Computed values

| Compound | System | Theory | Remark | Result |
|---|---|---|---|---|
| the aqueous cleavage of the Si-O bond of SiF3-OSi(OH)3 (a cluster model of SiO2) by water | 6 further explicit waters, in pure water, associative path | PBE0-D3(BJ)/SMD//B3LYP-D4 | this method missed its lab check; the change with temperature is unreliable | log10 of the Eyring rate per bond in s⁻¹ (80 °C, in pure water) 8.2; log10 of the Eyring rate per bond in s⁻¹ (160 °C, in pure water) 7.4 |
| the aqueous cleavage of the Al-N bond of AlCl2(H2O)-NHAl(OH)2(H2O) (a cluster model of AlN) by HF2⁻ | 3 further explicit waters, etchant at 1 mol/L, a path on which the metal first binds the new group | PBE0-D3(BJ)/SMD//B3LYP-D4 | this method missed its lab check; the change with temperature is unreliable; the metal has fewer neighbors than in many solids, so may react far more easily than its film; the metal may hold too few waters; ωB97M-V's barriers on metals are below measured ones; forms with a further bridge, which can be much lower, were left out | log10 of the Eyring rate per bond in s⁻¹ (80 °C, 1 mol/L of etchant) 3.4 |
| aqueous cleavage of the Si-O bond of SiH-O at a corner of the cage Si4O6, whose other corners bear H (a cluster model of hydrogen silsesquioxane) by F⁻ | 3 further explicit waters, etchant at 1 mol/L, associative path | ωB97M-V/C-PCM//B3LYP-D4 | this method missed its lab check; rough, as its top isn't a saddle | log10 of the Eyring rate per bond in s⁻¹ (25 °C, 1 mol/L of etchant) 5.3 |
| Si(SiH3)3-Br + OH⁻ (Si-Br cleavage in water, cluster model of halogen-etched Si) | 6 further explicit waters, etchant at 1 mol/L, direct path with no adduct | r2SCAN-D4/SMD//B3LYP-D4 | this method missed its lab check; the change with temperature is unreliable; rough, as its top isn't a saddle | log10 of the Eyring rate per bond in s⁻¹ (80 °C, 1 mol/L of etchant) 6.8 |
| HF2⁻-induced Si–O scission of Si(OH)3-OSi(NH2)3 (SiON cluster model) in water | 3 further explicit waters, etchant at 1 mol/L, associative path | ωB97M-V/C-PCM//B3LYP-D4 | this method missed its lab check; the change with temperature is unreliable | log10 of the Eyring rate per bond in s⁻¹ (80 °C, 1 mol/L of etchant) 4.9 |
| Mo-O bond breaking by F⁻(aq) in MoO3 modeled as a MoO2(OH)-OMoO2OH cluster | 3 further explicit waters, etchant at 1 mol/L, a path on which the metal first binds the new group | DLPNO-CCSD(T)/CBS//B3LYP-D4 plus ωB97M-V/SMD solvation | this method missed its lab check; the change with temperature is unreliable; the metal has fewer neighbors than in many solids, so may react far more easily than its film; the metal may hold too few waters; ωB97M-V's barriers on metals are below measured ones; forms with a further bridge, which can be much lower, were left out | log10 of the Eyring rate per bond in s⁻¹ (80 °C, 1 mol/L of etchant) 4.8 |
| Si–Si bond rupture in aqueous medium with HF as the etching species (silicon represented by the cluster Si(SiH3)(OH)2–SiH3) | 6 further explicit waters, etchant at 1 mol/L, associative path | ωB97M-V/C-PCM//B3LYP-D4 | this method missed its lab check; the change with temperature is unreliable; rough, as its top isn't a saddle | log10 of the Eyring rate per bond in s⁻¹ (80 °C, 1 mol/L of etchant) 0.6 |
| the aqueous cleavage of the Hf-N bond of Hf(OH)3-NHHf(OH)3 (a cluster model of the oxidised surface of a nitride of Hf) by HF with H3O⁺ | 3 further explicit waters, etchant at 1 mol/L, its parts already together, a path on which the metal first binds the new group | PBE0-D3(BJ)/SMD//B3LYP-D4 | this method missed its lab check; the metal has fewer neighbors than in many solids, so may react far more easily than its film; the metal may hold too few waters; ωB97M-V's barriers on metals are below measured ones; forms with a further bridge, which can be much lower, were left out | log10 of the Eyring rate per bond in s⁻¹ (25 °C, 1 mol/L of preassociated etchant) 1.5 |
| the aqueous cleavage of the Si-O bond of Si(OH)3-OB(OH)2 (a cluster model of borosilicate glass) by HO2⁻ (keeping its O-O bond) | 3 further explicit waters, etchant at 1 mol/L, associative path | LC-ωPBE-D3(BJ)/SMD//B3LYP-D4 | this method missed its lab check; the change with temperature is unreliable | log10 of the Eyring rate per bond in s⁻¹ (80 °C, 1 mol/L of etchant) 4.4 |
| OH⁻ attack on the Si-Si bond of SiF3-SiH2BH3⁻ in water (cluster model of B-doped silicon) | 3 further explicit waters, etchant at 1 mol/L, associative path | r2SCAN-D4/SMD//B3LYP-D4 | this method missed its lab check; the change with temperature is unreliable; continuum solvation is poor at so high a charge | log10 of the Eyring rate per bond in s⁻¹ (80 °C, 1 mol/L of etchant) -4.2 |
| aqueous reaction in which H2O2 combined with HCl oxidizes the silicon–silicon bond of SiH(SiH3)F-SiH3 (a molecular model of silicon) | 3 further explicit waters, etchant at 1 mol/L, its parts already together, multistep oxidation | ωB97M-V/C-PCM//B3LYP-D4 | this method missed its lab check; the change with temperature is unreliable | log10 of the Eyring rate per bond in s⁻¹ (80 °C, 1 mol/L of preassociated etchant) -4.7 |
| reaction of water with Si(SiH3)3-Cl (a cluster model for silicon previously etched with a halogen) that breaks the Si-Cl bond in aqueous solution | no further explicit waters, etchant at 1 mol/L, direct path with no adduct | PBE0-D3(BJ)/SMD//B3LYP-D4 | this method missed its lab check; the change with temperature is unreliable | log10 of the Eyring rate per bond in s⁻¹ (80 °C, in pure water) -3.7; log10 of the Eyring rate per bond in s⁻¹ (160 °C, in pure water) -1.5 |
| splitting of InCl2(H2O)-OIn(OH)2(H2O) (In2O3 model cluster) at the In–O bond by H2O2 (its O–O bond remaining unbroken) under aqueous conditions | 3 further explicit waters, etchant at 1 mol/L, a path on which the metal first binds the new group | ωB97M-V/C-PCM//B3LYP-D4 | this method missed its lab check; the change with temperature is unreliable; the metal has fewer neighbors than in many solids, so may react far more easily than its film; the metal may hold too few waters; ωB97M-V's barriers on metals are below measured ones; forms with a further bridge, which can be much lower, were left out | log10 of the Eyring rate per bond in s⁻¹ (80 °C, 1 mol/L of etchant) 6.4 |
| wet-chemical oxidation of the Ge–Ge bond in the germanium model GeH2(GeH3)-GeH3 with aqueous H2O2 as the oxidant | 3 further explicit waters, etchant at 1 mol/L, one-step oxidation | PBE0-D3(BJ)/SMD//B3LYP-D4 | this method missed its lab check; the change with temperature is unreliable; another saddle is lower in this method; ωB97M-V's barriers for Ge and SiGe are far above those from measured etch rates | log10 of the Eyring rate per bond in s⁻¹ (80 °C, 1 mol/L of etchant) -13.4 |
| the aqueous cleavage of the Si-Si bond of Si(SiH3)F2-SiH3 (a cluster model of silicon) by OH⁻ | 6 further explicit waters, etchant at 1 mol/L, associative path | ωB97M-V/C-PCM//B3LYP-D4 | this method missed its lab check; the change with temperature is unreliable; the vibrations don't confirm a saddle | log10 of the Eyring rate per bond in s⁻¹ (80 °C, 1 mol/L of etchant) 7.2 |
| aqueous SiH(SiH3)F-SiH3 + H2O reaction assisted by NH3 (Si–Si cleavage in a cluster model of silicon) | 3 further explicit waters, etchant at 1 mol/L, associative path | r2SCAN-D4/SMD//B3LYP-D4 | this method missed its lab check; the change with temperature is unreliable | log10 of the Eyring rate per bond in s⁻¹ (80 °C, 1 mol/L of etchant) 4.4 |
| Zn–O bond scission in Zn(OH)(H2O)2–OGa(OH)2(H2O) by the HF2⁻ ion in water (cluster model of In-, Ga-, Zn- or Sn-based oxides like IGZO or ITO) | 3 further explicit waters, etchant at 1 mol/L, a path on which the metal first binds the new group | r2SCAN-D4/SMD//B3LYP-D4 | this method missed its lab check; the change with temperature is unreliable; another path, with a much lower barrier, may be taken instead; rough, as its top isn't a saddle; the metal has fewer neighbors than in many solids, so may react far more easily than its film; the metal may hold too few waters; ωB97M-V's barriers on metals are below measured ones; forms with a further bridge, which can be much lower, were left out | log10 of the Eyring rate per bond in s⁻¹ (80 °C, 1 mol/L of etchant) 9.5 |
| aqueous Al-O scission with H3PO4 as the etching species (Al(OH)2(H2O)-OAl(OH)2(H2O) cluster for Al2O3) | 3 further explicit waters, etchant at 1 mol/L, a path on which the metal first binds the new group | ωB97M-V/C-PCM//B3LYP-D4 | this method missed its lab check; the change with temperature is unreliable; the metal has fewer neighbors than in many solids, so may react far more easily than its film; the metal may hold too few waters; ωB97M-V's barriers on metals are below measured ones; forms with a further bridge, which can be much lower, were left out | log10 of the Eyring rate per bond in s⁻¹ (80 °C, 1 mol/L of etchant) 4.5; log10 of the Eyring rate per bond in s⁻¹ (160 °C, 1 mol/L of etchant) 6.0 |
| attack of the HO2⁻ anion on the Si-N bond of the silicon nitride model cluster Si(NHSiH3)(OH)2-NHSiH3 in aqueous solution, cleaving it with the O-O bond of the anion preserved | 3 further explicit waters, etchant at 1 mol/L, associative path | PBE0-D3(BJ)/SMD//B3LYP-D4 | this method missed its lab check; the change with temperature is unreliable; ωB97M-V's Si-N barriers are far below those from measured etch rates | log10 of the Eyring rate per bond in s⁻¹ (80 °C, 1 mol/L of etchant) 3.5 |
| the aqueous oxidation of the Ga-As bond of Ga(OH)2(H2O)-AsH2 (a cluster model of GaAs) by H2O2 | 3 further explicit waters, etchant at 1 mol/L, multistep oxidation | LC-ωPBE-D3(BJ)/SMD//B3LYP-D4 | this method missed its lab check; the change with temperature is unreliable; B3LYP-D4 and ωB97M-V disagree, so the saddle may be misplaced; the metal has fewer neighbors than in many solids, so may react far more easily than its film; the metal may hold too few waters; ωB97M-V's barriers on metals are below measured ones | log10 of the Eyring rate per bond in s⁻¹ (80 °C, 1 mol/L of etchant) -9.7 |
| aqueous cleavage of the Si-Si bond of SiH(OH)-SiH2 in the ring SiH(OH)(SiH2)5 (a cluster model of amorphous silicon) by water | 3 further explicit waters, in pure water, direct path with no adduct | PBE0-D3(BJ)/SMD//B3LYP-D4 | this method missed its lab check; the change with temperature is unreliable | log10 of the Eyring rate per bond in s⁻¹ (80 °C, in pure water) -1.9; log10 of the Eyring rate per bond in s⁻¹ (160 °C, in pure water) -0.9 |
| H2O2/HCl-mediated oxidation of the Ge-Ge bond of Ge(GeH3)2(OH)-GeH3 (cluster model for Ge) in water | 3 further explicit waters, etchant at 1 mol/L, its parts already together, one-step oxidation | r2SCAN-D4/SMD//B3LYP-D4 | this method missed its lab check; the change with temperature is unreliable; another saddle is lower in this method; ωB97M-V's barriers for Ge and SiGe are far above those from measured etch rates | log10 of the Eyring rate per bond in s⁻¹ (80 °C, 1 mol/L of preassociated etchant) -5.9 |
| aqueous reaction Si(NH2)(OH)2-NHSiH3 + F⁻ + NH4⁺ (Si–N cleavage, silicon nitride cluster model) | 3 further explicit waters, etchant at 1 mol/L, its parts already together, associative path | PBE0-D3(BJ)/SMD//B3LYP-D4 | this method missed its lab check; the change with temperature is unreliable; probably overstates the barrier, as another protonated group would leave first; ωB97M-V's Si-N barriers are far below those from measured etch rates | log10 of the Eyring rate per bond in s⁻¹ (80 °C, 1 mol/L of preassociated etchant) 4.8 |
| the aqueous cleavage of the Zr-N bond of ZrF3-NHZr(OH)3 (a cluster model of the oxidised surface of a nitride of Zr) by water | 3 further explicit waters, in pure water, hydrolysis | PBE0-D3(BJ)/SMD//B3LYP-D4 | this method missed its lab check; the change with temperature is unreliable; the metal has fewer neighbors than in many solids, so may react far more easily than its film; the metal may hold too few waters; ωB97M-V's barriers on metals are below measured ones; forms with a further bridge, which can be much lower, were left out | log10 of the Eyring rate per bond in s⁻¹ (80 °C, in pure water) 5.1; log10 of the Eyring rate per bond in s⁻¹ (160 °C, in pure water) 6.6 |